Compound  Symmetry  System  Theory  V/N [Å³/atom]
AlB3P2As2  P3m1, #156  biaxially strained by -2% in the (0001) plane  GFN1-xTB (tight binding)  14